Calculated properties

When Hf$_{15}$O$_{32}$V (space group #229) is calculated with r2SCAN, the volume is 10.6 Å^3/atom.
We ran r2SCAN on $\mathrm{He_{i}}$ in rock salt yttrium arsenide (space group #225) and found that its change in the cell's net magnetic moment due to a single helium interstitial is 0.00 μB.
When MgZnSnO4 (space group P4322) (carriers: electrons) is calculated with HSE06, the effective mass m* of electrons along the axis of smallest mass from the HSE06 hybrid functional is 0.31 m₀, the HSE06 conduction-band effective mass in the heavy-mass direction is 0.32 m₀, the assured electron DOS mass m$_{de}$ calculated with the HSE06 hybrid functional is 0.30 m₀, the HSE06 conduction-band complexity factor is 1, the assured Fermi surface complexity factor for electrons from HSE06 is 1 and the minimum vertical separation between the two lowest conduction bands near the CBM (HSE06) is 2.43 eV.
When La$_3$NiSi$_3$ (space group #44) is calculated with r2SCAN, the average energy of a set of vacancies is 1.38 eV.
When AlNb$_6$Ta (space group #65) is calculated with r2SCAN, the net magnetic moment μ is 0.00 μB/atom.
When the (0 1 3) face of HfMoNb$_2$ (space group #71) is calculated with r2SCAN, the specific surface energy is 2.36 J m⁻².
When La5In3 (space group I4/mcm) is calculated with r²SCAN+rVV10, the elongation ratio of the Wulff shape is 1, the Wulff shape flatness is 1.072, the Wulff area ratio A$_{hkl}$/A$_{total}$ for the dominant form is 37 %, the average surface energy γ$_{avg}$ of the Wulff particle is 0.99 J m⁻², the formation energy of a 5 nm nanoparticle is -0.296 eV/atom and the sphericity of the equilibrium crystal shape is 0.97.
When ScIn3S6 (space group R3) is calculated with the study of doping limits (r²SCAN, against HSE06's band edges), the CBM energy minus n-type Fermi-level pinning energy is -0.17 eV and the E$_F$ − E$_V$ at the p-type doping limit is 0.79 eV.
We ran r²SCAN+rVV10 on the (1 0 0) face of magnesium scandium sulfide thiospinel and found that its specific surface energy is 0.73 J m⁻².
When the (1 0 $\bar{2}$) face of IrO$_6$Y$_2$ (space group #14) is calculated with r²SCAN+rVV10, the electron affinity (semilocal DFT) is 5.95 eV and the ionization potential (semilocal DFT) is 6.58 eV.
We ran r2SCAN on InN$_2$Y (space group #51) and found that its modulus of rigidity (G) is 50 GPa and its tensile modulus is 134 GPa.
When the (110) surface of HoCu3Fe4O12 (space group Im-3) is calculated with r2SCAN, the energy of oxygen adsorption with the regularized-restored SCAN (r²SCAN) functional is 2.721 eV, the DFT-r2SCAN OOH adsorption energy is 3.27 eV and the difference in adsorption energy (O minus OOH) at the r2SCAN level is -0.55 eV.
We ran r²SCAN+rVV10 on the (11-24) surface of BaAl(BO3)F2 (space group P-62c) and found that its specific surface energy is 0.99 J m⁻².
When C$_2$HfTa (space group #123) is calculated with r2SCAN, the E$_f$ is -0.90 eV/atom.
When hexagonal RuScSi is calculated with PBEsol, the modulus of rigidity (G) is 104 GPa and the tensile modulus is 260 GPa.
We ran HSE06 on Mg2ZnO3 (space group P-3m1) and found that its theoretical electronic band gap is 4.97 eV.
We ran r²SCAN+rVV10 on LaO$_3$ (space group #63) and found that its mass density is 5.86 g cm⁻³, its signed distance to the hull of all other phases (positive above) is 42 meV atom⁻¹ and its cohesive energy is 5.57 eV/atom.
We ran r2SCAN on Ho3Ru2Ge3 (space group Cmcm) and found that its bulk elastic modulus is 113 GPa.
We ran r2SCAN on α-PbO2-type magnesium fluoride and found that its bulk elastic modulus is 102 GPa. When it is measured, the bulk modulus is 69 GPa (α-PbO2 type).
We ran r2SCAN on Al$_4$NiSr (space group #51) and found that its mass density is 3.69 g cm⁻³, its signed distance to the hull of all other phases (positive above) is 15 meV atom⁻¹, its cohesive energy is 3.89 eV/atom and its electronic DOS g(E$_F$) is 0.27 per eV per atom.
We ran r2SCAN on the (100) surface of Zr8O2N3 (space group C2/m) (remark: on (100), next to Zr) and found that its r²SCAN co-adsorption energy of adjacent H$_2$ fragments is -2.34 eV.
We ran a fit to the RPA's screening (on r²SCAN's bands) on RbSbSe$_2$ (space group #2) and found that its range-separation parameter of the model dielectric function is 1.14 Å⁻¹.
When O$_{10}$Sr$_4$Zr$_3$ (space group #61) is calculated with the study of doping limits (r²SCAN, against HSE06's band edges), the E$_F$ − E$_V$ at the p-type doping limit is 1.14 eV.
When NiZn$_4$Zr (space group #51) is calculated with r2SCAN, the modulus of rigidity (G) is 49 GPa and the tensile modulus is 131 GPa.
When lithiowodginite (LiO$_8$Ta$_3$) is calculated with r2SCAN, the net magnetic moment μ is 0.00 μB/atom.
We ran r2SCAN on the (1 1 2) face of ordered Mg$_{0.5}$Zn$_{0.5}$S (space group #115) (remark: on (112), next to S and Zn) and found that its r2SCAN H$_2$* dissociation barrier is 1.29 eV, its r2SCAN H$_2$(g) dissociative chemisorption barrier is 1.136 eV, its r²SCAN co-adsorption energy of adjacent H$_2$ fragments is 0.84 eV and its transition-state energy E$_{TS}$ for dissociative adsorption of H$_2$ (r²SCAN) is 1.14 eV.
We ran r2SCAN on the (11-20) surface of Nb7Rh (space group R-3m) (remark: on the Nb3Rh side of (11−20), with the saddle 2.33 eV below the gas) and found that its r2SCAN N$_2$(g) dissociative chemisorption barrier is 0.00 eV.
We ran r2SCAN on Au$_3$Ho$_3$Sb$_4$ (space group #220) (remark: 4f moments left out) and found that its net magnetic moment μ is 0.00 μB/atom.
We ran r²SCAN+rVV10 on BiFeSb$_{14}$Te$_{24}$ (space group #8) and found that its mass density is 6.43 g cm⁻³, its signed distance to the hull of all other phases (positive above) is 9 meV atom⁻¹, its cohesive energy is 2.79 eV/atom and its electronic DOS g(E$_F$) is 0.00 per eV per atom.
We ran r²SCAN, with faces that a learned potential relaxed and DFT didn't on Sr2CeNb2N6 (space group I4/mmm) and found that its 5 nm particle formation energy from slabs optimized with a machine learning potential rather than DFT is -1.298 eV/atom.
We ran r2SCAN on Cr3Si-type AsV$_3$ and found that its modulus of rigidity (G) is 117 GPa and its tensile modulus is 297 GPa.
When calcium gallogermanate (Ca$_3$Ga$_2$Ge$_4$O$_{14}$) (space group #5) is calculated with r2SCAN, the volume is 12.3 Å^3/atom.